When O impurity at the Sigma 3 (111) symmetric tilt boundary about [1-10] in bcc W (solute on the W site 1.4 Å away from the interface plane, boundary area of 0.70 nm² per solute atom) is calculated with r²SCAN (remark: this method missed its lab check; the solute relaxes over 1 Å off that site), the segregation energy from an interstitial site in bulk W (negative if bound) is -1.78 eV.